Calculated properties

## wurtzite indium monoarsenide, Li replacing In, 1 in 18
vdW-DF2 results
remark: doubtful: it includes the strain energy of another functional's geometry
ΔE_sub: 0.22 eV

## palladium thallium fluoride (PdTl2F6) (Fm-3m), Sn replacing Tl, 1 in 8
GGA-PBEsol results
remark: doubtful
ΔE_sub: -0.34 eV

## La2Pd2Cu (C2/m), Mn substituting for Cu, 1 in 6
PET-OMat-S (machine-learned potential) results
ΔE_sub: 0.64 eV

## TiAgCu4 (F-43m), Li substituting for Cu, 1 in 16
PET-OMat-S (machine-learned potential) results
ΔE_sub: 0.01 eV

## ordered Cs0.5Rb1.5ZnSn (Pm), Ga replacing Zn, 1 in 8
vdW-DF2 results
remark: doubtful: it includes the strain energy of another functional's geometry
ΔE_sub: 0.51 eV

## Cu3Sn intermetallic (P63/mmc), Ge replacing Cu, 1 in 18
SevenNet-l3i5 (machine-learned potential) results
ΔE_sub: 0.55 eV

## ordered W0.75Mo0.25Se0.75Te1.25 (P3m1), Sc replacing W (next to 6 Se), 1 in 9
HSE06 results
remark: doubtful: it includes the strain energy of another functional's geometry
ΔE_sub: -1.53 eV

## As3GaIn5Sb3 (Pmm2), Sn replacing In (site 5 of 5), 1 in 10
BEEF-vdW results
ΔE_sub: 0.53 eV

## beta-gallium monotelluride, Nb replacing Ga, 1 in 16
optB88-vdW results
remark: doubtful: it includes the strain energy of another functional's geometry
ΔE_sub: 2.30 eV

## Pd3As (P1), Pb substituting for As, 1 in 8
MACE-MPA-0 (machine-learned potential) results
ΔE_sub: 0.98 eV

## PtCu3 intermetallic (Pm-3m), Sn replacing Pt, 1 in 8
PET-OMat-S (machine-learned potential) results
ΔE_sub: 0.46 eV

## wurtzite boron monophosphide, Pd replacing B, 1 in 36
PET-OMat-S (machine-learned potential) results
ΔE_sub: 3.06 eV

## ordered Ga0.125Al0.875As0.5Sb0.5 (R3m), Sn replacing Sb (site 2 of 4), 1 in 12
PET-OMAD-S (machine-learned potential) results
ΔE_sub: 0.77 eV

## CuBS2 (I-42d), Al substituting for B, 1 in 10
LDA results
remark: doubtful: it includes the strain energy of another functional's geometry
ΔE_sub: -1.22 eV

## MoS4Se2W2 (P-6m2), Bi replacing Mo, 1 in 4
GGA-PBEsol results
remark: doubtful: it includes the strain energy of another functional's geometry
ΔE_sub: 6.28 eV

## RuAlO4 (P21/c), S substituting for O (next to 2 Al and 1 Ru), 1 in 24
r²SCAN results
remark: doubtful: the cells may be in different spin or electronic states, so their differences needn't come from the stated change
ΔE_sub: 3.33 eV

## HfPtGa intermetallic (P-62c), Ta replacing Hf, 1 in 12
MS1 results
remark: doubtful: it includes the strain energy of another functional's geometry
ΔE_sub: 1.41 eV

## In2GaAlP4 (Amm2), Si substituting for P (next to 2 Ga and 2 In), 1 in 24
MACE-MPA-0 (machine-learned potential) results
ΔE_sub: 1.26 eV

## Zr5Pt3 intermetallic (P63/mcm), Mo replacing Zr (8-fold site), 1 in 20
PET-MAD-S 1.6 (machine-learned potential) results
ΔE_sub: 0.42 eV

## barium magnesium arsenide (Ba2MgAs2) (Cmc21), Cs replacing Ba (7-fold site), 1 in 12
PET-OMat-S (machine-learned potential) results
ΔE_sub: 2.18 eV

## orthorhombic Cu2GeSe3 (Imm2), Li substituting for Ge, 1 in 5
r²SCAN+SOC results
remark: doubtful: it includes the strain energy of another functional's geometry
ΔE_sub: -1.23 eV

## ilmenite-type zinc metagermanate (R-3), Nb replacing Ge, 1 in 8
r²SCAN results
ΔE_sub: -1.57 eV

## K2PbSeTe (P-1), Ge replacing Pb, 1 in 6
HSE06 results
ΔE_sub: 0.46 eV

## Ge4Mo3Si2 (C2/m), As replacing Ge (next to 3 Ge, 5 Mo and 2 Si), 1 in 12
r²SCAN results
ΔE_sub: 0.25 eV